- freestanding (0001)-oriented film of wurtzite ZnO (P63mc, 7 cation layers thick), 2×2 cell, with 2 × (OH⁻ added on the positive face and H⁺ added on the negative face), doped with 1 Be for Zn per 36 Å² cell, dopants in the outermost cation layer at the polarization's negative face: LDA on r²SCAN+rVV10 geometries (remark: not checked against measurements; sensitive to the arrangement of H) change in vacuum-level offset upon doping (positive-polarization face minus negative-polarization face) 0.02 eV